DFT results

## AlCu (10$\bar{1}$0) surface [R$\bar{3}$m, No. 166], 4.8 Å thick
EAM (force field) results
specific surface energy: 1.41 J/m²